First-principles data

RPBE//r2SCAN+rVV10 predicts that the reaction Pd* + CH3CN(g) → Pd(CH3CN)* at a top Pd atom (originally bonded to 4 Cl) on α-PdCl₂ (110) surface (surface unit cell of 1.55 nm²) (remark: not checked against measurements; a state may be metastable) has a reaction energy of the ligand's uptake of 0.01 eV.